AlNbO4 (I41md) was studied in r²SCAN, where its calculated electronic band gap equals 2.60 eV. FORb<sub>3</sub> (C2/c) was studied in r²SCAN+SOC, where its r2SCAN band gap with spin-orbit coupling equals 0.76 eV.